First-principles data

We ran r2SCAN+rVV10 on ZnEuCl4 (space group No. 88) and found that its abs(CQ) for Zn is 7.34 MHz, its highest zero-field quadrupole resonance frequency of the Zn nuclei is 2.20 MHz, its chlorine electric field gradient (Vzz) is 10.7 ×10²¹ V/m², its quadrupole asymmetry parameter for chlorine is 0.51, its abs(CQ) for Cl is 21.2 MHz and its highest zero-field quadrupole resonance frequency of the Cl nuclei is 11.0 MHz.
We ran r2SCAN+rVV10 on RbK6O2 (space group Ibam) and found that its abs(CQ) for O is 2.12 MHz and its highest zero-field quadrupole resonance frequency of the O nuclei is 0.631 MHz.
We ran r2SCAN on NbH (space group Cccm) and found that its abs(CQ) for H is 0.029 MHz and its highest zero-field quadrupole resonance frequency of the H nuclei is 0.023 MHz.
When GaOF (space group No. 70) is calculated with r2SCAN, the abs(CQ) for O is 0.286 MHz, the highest zero-field quadrupole resonance frequency of the O nuclei is 0.086 MHz, the fluorine electric field gradient (Vzz) is 14.7 ×10²¹ V/m² and the quadrupole asymmetry parameter for fluorine is 0.09.